Calculated properties

crystal & case & method & remark & initial-state In 1s binding-energy shift (relative to its element's mean in the defect-free film) [eV] & initial-state In 1s binding-energy shift (relative to the same atom without the defect) [eV] \\
\hline
InGaZnO$_{4}$ (amorphous, low density, 5.53 g/cm³) & In atom (bonded to 6 O; 3.24 Å from the defect) at interstitial H (charge -1; as a hydroxyl; nearest metals Zn at 2.4 Å, Zn at 2.5 Å, Zn at 2.7 Å, In at 3.2 Å and Ga at 3.3 Å) & r2SCAN & not checked against measurements; a learned potential made the glass; it may ionize in a larger cell; metals trap two of the electrons, and in HSE06 such forms are almost never as stable as charge +1; includes a lasting rearrangement of the glass; without the cell's charged background, about 0.2 eV higher per unit of positive charge; with the core hole its sign may differ & -0.07 & -0.07 \\